Simulation summary

1. Nb4ZnSnC2 [P-6m2], (11-20) surface, 4.8 Å film: r²SCAN density of states within about 0.2 eV of the Fermi level 0.476 states/eV per atom
2. Pt$_{2}$GeSi$_{2}$ [P2$_{1}$/m], (100) surface, 11.9 Å film: rev-vdW-DF2 density of states within about 0.2 eV of the Fermi level 0.420 states/eV per atom
3. AlAu$_{2}$Ca$_{2}$, (100) slab, about 15 Å thick (on the ordered crystal's own axes), with Hg for the outermost Au: GGA-PBEsol density of states within about 0.2 eV of the Fermi level 0.606 states/eV per atom
4. ZrFeNiSi2 [I-4m2], (100) surface, 7.4 Å film: DFT-LDA density of states within about 0.2 eV of the Fermi level 0.934 states/eV per atom
5. Ag$_{2}$Au$_{8}$Sc [C2/m], (100) surface, 21.4 Å film: r²SCAN density of states within about 0.2 eV of the Fermi level 0.272 states/eV per atom
6. fluorite-type Ga$_{2}$Au, (111) surface, 3.5 Å film: r2SCAN+rVV10 density of states within about 0.2 eV of the Fermi level 0.355 states/eV per atom
7. AuBa$_{2}$ [I4/mcm], (100) surface, 15.7 Å film: HSEsol density of states within about 0.2 eV of the Fermi level 0.724 states/eV per atom
8. Zn$_{3}$Sr$_{2}$ [Cmce], (110) surface, 5.0 Å film: GGA-PBEsol density of states within about 0.2 eV of the Fermi level 0.791 states/eV per atom
9. Co2Ni [I4/mmm], (100) surface, 6.1 Å film: MS1 density of states within about 0.2 eV of the Fermi level 0.682 states/eV per atom, spin polarisation near the Fermi level -58.94 %, largest spin moment on one atom 2.045 μB
10. Hf2TaSe3Te3 [Cm], sheet, 2 layers: TM density of states within about 0.2 eV of the Fermi level 0.392 states/eV per atom
11. InBi$_{2}$SbTe$_{6}$ [Imm2], (010) surface, 6.3 Å film: r²SCAN density of states within about 0.2 eV of the Fermi level 0.300 states/eV per atom
12. PtCo$_{2}$Ir [R$\bar{3}$m], (11$\bar{2}$0) surface, 6.6 Å film: GGA-PBEsol density of states within about 0.2 eV of the Fermi level 1.409 states/eV per atom, spin polarisation near the Fermi level -28.46 %, largest spin moment on one atom 1.910 μB
13. Ti3Fe2Pd [P4/mmm]: HSE density of states within about 0.2 eV of the Fermi level 0.278 states/eV per atom
14. AgAu$_{5}$Pd$_{6}$ [P2/m], (001) surface, 6.9 Å film: r²SCAN density of states within about 0.2 eV of the Fermi level 0.710 states/eV per atom
15. Sn$_{3}$CuAu$_{2}$ [Cmcm], (110) surface, 8.3 Å film: HSE density of states within about 0.2 eV of the Fermi level 0.377 states/eV per atom
16. Sc5MoN6 [C2/m], (010) surface, 9.3 Å film: r2SCAN+SOC density of states within about 0.2 eV of the Fermi level 0.505 states/eV per atom